DFT results

compound, space group, case, method, remark, result
theta-Al2O3, C2/m, "vacancy of Al, charge -2, spin 1/2, on the Al site with 4 O at a mean 1.77 Å, about Cs symmetry, nucleus: Al with 6 O at 1.85 to 2.02 Å, 1.9 Å from the atom with the most spin, mean of 2 alike", PBEsol on HSE06 geometries, -, ²⁷Al quadrupolar coupling constant 3.63 MHz; Voronoi atomic spin population ρ -0.004 electrons
wurtzite AlN, -, "N-site C (C_{N}), charge 0, spin 1/2, about Cs symmetry, nucleus: Al with 3 N at 1.87 to 1.92 Å and 1 C at 1.95 Å, 1.95 Å from the atom with the most spin, mean of 2 alike", DD-PBE0 on HSE06 geometries, -, ²⁷Al quadrupolar coupling constant 4.07 MHz; Voronoi atomic spin population ρ 0.021 electrons
α-quartz O₂Si, #154, "F–Al defect pair (F_{O}–Al_{Si}), charge +1, spin 1/2, about C1 symmetry, nucleus: Al with 3 O at 1.65 to 1.72 Å and 1 F at 1.81 Å, part of the defect, 1.72 Å from the atom with the most spin", HSE06, "HSE06, which gave the structure, may spread the hole too far", ²⁷Al quadrupolar coupling constant -18.9 MHz; asymmetry parameter η 0.82; Voronoi atomic spin population ρ -0.015 electrons; spin-up minus spin-down s occupation in the atom's PAW sphere -0.004 electrons; l = 1 component of the spin population in the atom's PAW sphere -0.009 electrons; integrated d spin density inside the atomic PAW sphere -0.002 electrons
rutile (O₂Ti), -, "Ti-site Al (Al_{Ti}), charge 0, spin 1/2, about C1 symmetry, nucleus: Al with 6 O at 1.87 to 1.95 Å, part of the defect, 1.95 Å from the atom with the most spin", HSE06, -, ²⁷Al quadrupolar coupling constant -2.64 MHz; asymmetry parameter η 0.56; Voronoi atomic spin population ρ -0.006 electrons; spin-up minus spin-down s occupation in the atom's PAW sphere -0.002 electrons; l = 1 component of the spin population in the atom's PAW sphere -0.004 electrons; integrated d spin density inside the atomic PAW sphere -0.001 electrons
monoclinic GaInO₄Zn, #10, "vacancy–Al defect pair (v_{Zn}–Al_{Zn}), Ga and Zn ordered in rows, charge 0, spin 1/2, about C1 symmetry, nucleus: Al with 5 O at 1.81 to 1.98 Å, part of the defect, 4.08 Å from the atom with the most spin", PBEsol on HSE06 geometries, this charge is never the stable one, ²⁷Al quadrupolar coupling constant 3.12 MHz; Voronoi atomic spin population ρ 0.000 electrons
diamond cubic Si, Fd-3m, "Al on Si's site next to interstitial O, charge 0, spin 1/2, about Cs symmetry, nucleus: Al with 1 O at 1.69 Å and 3 Si at 2.39 to 2.55 Å, part of the defect, 2.55 Å from the atom with the most spin", r²SCAN on HSE06 geometries, this charge is never the stable one; probably depends on the cell's size; sensitive to the k-mesh, ²⁷Al quadrupolar coupling constant 12.7 MHz; Voronoi atomic spin population ρ 0.091 electrons